Computed values

We ran DFT (r2SCAN) on an O atom (bonded to 1 In, 2 Ga and 1 Zn; to 1 In, 1 Ga and 1 Zn without the defect; 2.36 Å from the defect) at an O vacancy holding two H (charge +2; as one H on metal and a hydroxyl; the missing O was bonded to 2 In, 1 Ga and 1 Zn; nearest metals Ga at 1.7 Å, Zn at 2.2 Å, In at 2.3 Å, In at 2.3 Å and In at 3.7 Å) in amorphous InGaZnO4 (cooled at 270 K/ps) (remark: not checked against measurements; a learned potential made the glass; without the cell's charged background, about 0.2 eV higher per unit of positive charge; with the core hole its sign may differ) and found that its ΔE_B(O 1s, initial state) with respect to the pristine-film O average is 0.95 eV and its initial-state oxygen 1s core-electron binding energy minus that of the same atom without the defect is 1.04 eV.

We ran r²SCAN+rVV10 on a supported Cu4 cluster on SiO₂(101) in the α-cristobalite phase, terminated with 4.9 Si-H groups/nm² (most favorable stacked or standing-up configuration) and found that its minimum Cu–Cu distance within the cluster is 2.22 Å, its distance to the nearest surface H atom is 1.65 Å, its net Bader charge of the cluster is 0.03 e, its μ_spin(cluster), Hirshfeld is 0.0 μ_B and its E_adh (vs. isolated cluster at its as-adsorbed geometry, positive if bound) is 1.40 eV.